Compound; System; Method; Remark; Isotropic ⁸⁹Y hyperfine coupling a [MHz]; Axial ⁸⁹Y hyperfine coupling b (A∥ = a + 2b) [MHz]
C-type yttrium(III) oxide; Vac_Y–N_O center, charge -1, spin 1/2, on the Y site with 6 O at a mean 2.28 Å, about C1 symmetry, nucleus: Y with 5 O at 2.14 to 2.29 Å, 3.48 Å from the atom with the most spin; DD-PBE0 on HSE06 geometries; "this charge is never the stable one; the isotropic part lacks core polarization"; -0.30; -0.30